First-principles data

Formula; Symmetry; Method; Remark; Result
Pr2Ni2O3N; Fmmm; SevenNet-l3i5 (machine-learned potential); doubtful: it relaxed to a cell whose proportions differ from the given one's by over 8%; highest phonon frequency at q = 0 for the cell used in the calculation 801.2 cm-1
Au6Sn2BiSb3; Amm2; PET-OMAD-S (machine-learned potential); -; "highest phonon frequency at q = 0 for the cell used in the calculation 142.6 cm-1; energy relative to the composition-weighted average of Au3SnSb2 and Au3SnBi2 in their I4/mmm forms 0.917 meV per atom"
B2AsP; P-4m2; PBEsol; -; "highest phonon frequency at q = 0 for the cell used in the calculation 766.6 cm-1; energy relative to the composition-weighted average of BP and BAs in their F-43m forms 15.06 meV per atom"
Sr3PbSb2O; I4mm; SevenNet-0 (machine-learned potential); -; highest phonon frequency at q = 0 for the cell used in the calculation 272.2 cm-1
SnCSi8; Cm; PBEsol; -; "highest phonon frequency at q = 0 for the cell used in the calculation 711.2 cm-1; energy relative to the composition-weighted average of SnSi4 and CSi4 in their Imm2 forms 61.33 meV per atom"
KLiNb2O6; R3; PBEsol; -; highest phonon frequency at q = 0 for the cell used in the calculation 904.6 cm-1
BaMg2N2O8; P-3; PBEsol; -; highest phonon frequency at q = 0 for the cell used in the calculation 1085 cm-1
Pd4Mg3Al; Im-3m; PET-OMAD-S (machine-learned potential); -; "highest phonon frequency at q = 0 for the cell used in the calculation 309.7 cm-1; energy relative to the composition-weighted average of PdAl and PdMg in their Pm-3m forms -12.47 meV per atom"
Cs3Ag2I; C2/c; SevenNet-l3i5 (machine-learned potential); -; highest phonon frequency at q = 0 for the cell used in the calculation 70.84 cm-1
TaNb2Mo4W4; C2/m; MACE-MPA-0 (machine-learned potential); -; "highest phonon frequency at q = 0 for the cell used in the calculation 260.0 cm-1; energy relative to the composition-weighted average of TaNb2W8 and TaNb2Mo8 in their C2/m forms -6.252 meV per atom"
Zr2Ti2SiGe3Te4; Fmm2; PBEsol; -; highest phonon frequency at q = 0 for the cell used in the calculation 303.0 cm-1
SiGe7; Amm2; Tersoff (force field); -; "highest phonon frequency at q = 0 for the cell used in the calculation 451.9 cm-1; ΔE_mix vs. I4/mmm Si and I4/mmm Ge 4.208 meV per atom"
Hf2ZrNi3PdAs4; Cm; PBEsol; -; "highest phonon frequency at q = 0 for the cell used in the calculation 268.8 cm-1; energy relative to the composition-weighted average of Hf2ZrNi4As4 and Hf2ZrPd4As4 in their I-42m forms 5.834 meV per atom"
CaAgAu3P2; Amm2; PET-MAD-S 1.6 (machine-learned potential); -; highest phonon frequency at q = 0 for the cell used in the calculation 305.4 cm-1
Mg3SiS; Imma; MACE-MPA-0 (machine-learned potential); -; highest phonon frequency at q = 0 for the cell used in the calculation 335.1 cm-1
Au4Sn3Sb; Pmm2; PET-OMat-S (machine-learned potential); -; highest phonon frequency at q = 0 for the cell used in the calculation 118.5 cm-1
TaNb3Zn4; I4mm; SevenNet-0 (machine-learned potential); doubtful: it relaxed to a cell whose proportions differ from the given one's by over 8%; highest phonon frequency at q = 0 for the cell used in the calculation 177.2 cm-1
La2Co3Ir3Rh4; Imm2; MACE-MPA-0 (machine-learned potential); -; "highest phonon frequency at q = 0 for the cell used in the calculation 215.9 cm-1; energy relative to the composition-weighted average of LaIr3Rh2 and LaCo3Rh2 in their P6/mmm forms -13.07 meV per atom"
In3AlSb3As; Pm; PBEsol; -; "highest phonon frequency at q = 0 for the cell used in the calculation 307.4 cm-1; energy relative to the composition-weighted average of In3AlSb4 and In3AlAs4 in their Amm2 forms 16.23 meV per atom"
Sr2UNiO6; Fm-3m; HISS; doubtful; "highest phonon frequency at q = 0 for the cell used in the calculation 851.5 cm-1; Poisson's ratio from the Hill-averaged bulk and shear moduli 0.320; polycrystalline longitudinal elastic wave velocity v_l 5.590 km s⁻¹; isotropic aggregate V_S 2.878 km s⁻¹; Debye temperature (elastic) 402.9 K"
V2CrRh5; Amm2; SevenNet-l3i5 (machine-learned potential); not the ground state; "highest phonon frequency at q = 0 for the cell used in the calculation 244.5 cm-1; energy relative to the composition-weighted average of Cr3Rh5 and V3Rh5 in their Amm2 forms -9.039 meV per atom"
Co5RuGe2Si; Amm2; PET-OMat-S (machine-learned potential); -; "highest phonon frequency at q = 0 for the cell used in the calculation 427.6 cm-1; energy relative to the composition-weighted average of Ru6Ge2Si and Co6Ge2Si in their P-62m forms 13.32 meV per atom"
Cs2AgAuBr2Cl4; Fmmm; MACE-MPA-0 (machine-learned potential); -; "highest phonon frequency at q = 0 for the cell used in the calculation 312.6 cm-1; energy relative to the composition-weighted average of Cs2AgAuCl6 and Cs2AgAuBr6 in their I4/mmm forms 2.467 meV per atom"
BaSrPbV2O8; R3m; PET-MAD-S 1.6+D3(BJ) (machine-learned potential); -; highest phonon frequency at q = 0 for the cell used in the calculation 896.9 cm-1
ThZrTiO6; Cm; SevenNet-0 (machine-learned potential); -; "highest phonon frequency at q = 0 for the cell used in the calculation 705.1 cm-1; energy relative to the composition-weighted average of ThTi2O6 and ThZr2O6 in their C2/m forms 11.82 meV per atom"
WS2O; Cmme; PET-OMAD-S (machine-learned potential); doubtful: it relaxed to a cell whose proportions differ from the given one's by over 8%; "highest phonon frequency at q = 0 for the cell used in the calculation 840.2 cm-1; energy relative to the composition-weighted average of WO3 and WS3 in their P4/nmm forms -5.248 meV per atom"
NiPt2I9; P321; MACE-MPA-0 (machine-learned potential); -; highest phonon frequency at q = 0 for the cell used in the calculation 146.6 cm-1
La2Pd2Al3GaGe2; C2; SevenNet-0 (machine-learned potential); -; "highest phonon frequency at q = 0 for the cell used in the calculation 341.2 cm-1; energy relative to the composition-weighted average of LaPdGa2Ge and LaPdAl2Ge in their Imm2 forms 3.177 meV per atom"
Cs2AgAuCl4F2; Fmmm; PBEsol; -; highest phonon frequency at q = 0 for the cell used in the calculation 521.0 cm-1
Sn3SiO8; P3m1; MACE-MPA-0 (machine-learned potential); -; highest phonon frequency at q = 0 for the cell used in the calculation 1004 cm-1
Hf2ZrNiPd3As4; Cm; PBEsol; -; "highest phonon frequency at q = 0 for the cell used in the calculation 248.1 cm-1; energy relative to the composition-weighted average of Hf2ZrNi4As4 and Hf2ZrPd4As4 in their I-42m forms 2.855 meV per atom"
LaNpAu4Ge4; Cmmm; MACE-MPA-0 (machine-learned potential); -; highest phonon frequency at q = 0 for the cell used in the calculation 248.9 cm-1